Compound, Space group, Method, Zero-frequency permittivity ε(0) used in polaron modelling
GaRhO3, #161, r2SCAN, 12.5
LuBi2AuO4, #123, r2SCAN, 32.7
Be4IBrF6, #8, r2SCAN, 4.0
BiGeAsO6, #149, r2SCAN, 25.7